| compound | space group | functional | V/N [Å^3/atom] |
|---|---|---|---|
| trigonal CoNi2O3 | P-3m1 | MACE-MPA-0 (machine-learned potential) | 9.8 |